Simulation summary

[DFT (LDA)] ordered Ba0.5Sr0.5HfO3 [Pm] (remark: doubtful): directionally averaged hole effective mass (harmonic mean) = 4.445 mₑ